DFT results

With PBEsol+DMFT, we obtain for Co5NiSe8 in #119 a largest paramagnetic-state d-shell local moment at long times of 0.525 μB and an instantaneous d-shell moment (maximum over sites) of 1.576 μB.
Calculations on Ga8As5N3 in #139 with HSE06 hybrid DFT (remark: doubtful: it includes the strain energy of another functional's geometry) yield a mixing enthalpy with respect to Fm-3m GaN and Fm-3m GaAs of 464.9 meV atom⁻¹.
With r2SCAN meta-GGA, we obtain for a substitutional S impurity at the P site (SP) (site 1 of 2) in Sc4P3Te in #194 (1 in 18) a lattice parameter along the a axis of 3.840 Å, a c-axis lattice parameter of 25.33 Å, a ⟨d⟩ from the doped site to its 6 NNs of 2.684 Å and a volume change per atom of -0.263 %.
With r2SCAN meta-GGA, we obtain for a WAg(100) slab in #67 (7.9 Å film) a ⟨dNN⟩ of 2.652 Å, a film thickness (nucleus to nucleus) of 6.563 Å and a shortest nearest-neighbor distance of 2.486 Å.
Calculations on Ba2Pd4ZnAs3 in #115 with HSE12s yield a N(E) within ~0.4 eV of EF of 0.384 states/eV per atom.
With OFR2, we obtain for a substitutional P impurity at the C site (PC) in CaC2-type yttrium dicarbide (1 in 16) (remark: doubtful: it includes the strain energy of another functional's geometry) an energy of substitution of 0.57 eV.
With DFT (PBEsol), we obtain for a NiCuSb2(10-10) slab in #164 (7.0 Å film) an E_vac − EF of 4.70 eV.
Calculations on an AgCdInSe3(010) slab in #8 (10.7 Å film) with DFT (PBEsol) yield an E_vac − E_VBM of 5.46 eV.
Calculations on a SrSbS2I(010) slab in #11 (13.1 Å film) with HISS yield a calculated band gap Eg of 2.85 eV.
Calculations on an ordered Zr0.5Ti0.5Ge0.5Si1.5(100) slab in #5 (4.3 Å film) with r2SCAN meta-GGA yield an E_vac − EF of 4.01 eV.
Calculations on a Ti4N3(100) slab in #139 (10.4 Å film) with DFT-LDA (remark: doubtful: it includes the strain energy of another functional's geometry) yield a surface energy of 1.98 J/m2.
Calculations on Ge substituting for P (next to 2 Ga and 2 In) in In3Ga2P2As3 in Cm (1 in 6) with r²SCAN+rVV10+SOC (remark: doubtful: it includes the strain energy of another functional's geometry) yield an energy of substitution of 1.41 eV.
Calculations on Ca4H6BrCl in #12 with DFT (PBEsol) yield a ΔEf of -1.06 eV/atom.
Calculations on a neutral Rh antisite on the vanadium site (Rh_V) in V2Rh9Al in #123 (48-atom cell, from the pure elements) with MS0 (remark: doubtful: it includes the strain energy of another functional's geometry) yield a defect formation enthalpy ΔHf of 2.28 eV.
With r2SCAN meta-GGA, we obtain for the (10-10) surface of MnNi3Zn2 in P-3m1 (7.0 Å film) a N(E) within ~0.2 eV of EF of 0.537 states/eV per atom, a spin polarisation in the vicinity of the Fermi level of -16.77 % and a maximum local spin moment of 4.106 μB.
With PET-OMat-S (machine-learned potential), we obtain for a neutral Mg interstitial in CaMgZn2Al in I-4m2 (25-atom cell, from the pure elements) a defect formation enthalpy ΔHf of 1.75 eV.
Calculations on a substitutional Sn impurity at the In site (SnIn) (site 1 of 3) in Ag2In in #187 (1 in 16) with DFT (PBEsol) yield an energy of substitution of 0.24 eV.
Calculations on YInIr2O7 in #74 with HSE06 hybrid DFT yield a ΔEf of -1.62 eV/atom.
With HSE06 hybrid DFT, we obtain for ordered HgSe0.25Te0.75 in #115 (remark: doubtful: the k-mesh, or the interpolation on it, may be too coarse) a calculated largest spacing between adjacent energy levels near the Fermi level of 0.299 eV and a calculated gap between the highest occupied and lowest unoccupied levels of 0.299 eV.
Calculations on a neutral O vacancy defect (VO) (site 1 of 9) in MgC5P2H16O9Cl2 in #2 (70-atom cell, from the pure elements) with rVV10 yield a defect formation enthalpy ΔHf of 3.47 eV.
Calculations on a substitutional Cu impurity at the Hf site (CuHf) (13-fold site) in Hf3Te2 in #139 (1 in 15) with vdW-DF3-opt2 yield a N(E) within ~0.4 eV of EF of 0.619 states/eV per atom.
With DFT (PBEsol), we obtain for the (11-20) surface of BaSrNCl in R3m (7.9 Å film) an E_vac − E_VBM of 2.35 eV.
Calculations on a (110) surface slab of MoIr (about 10 Å thick ({100} on the underlying cubic axes), with Co for the outermost Ir) with PBEsol+SOC yield a N(E) within ~0.2 eV of EF of 1.081 states/eV per atom and a largest orbital moment magnitude on any atom of 0.063 μB.
With DFT-LDA, we obtain for a neutral Ti antisite on the Sb site (TiSb) (next to 10 Ti) in Ti10PdSb5 in #5 (32-atom cell, from the pure elements) (remark: doubtful: it includes the strain energy of another functional's geometry) a defect formation enthalpy ΔHf of 2.14 eV.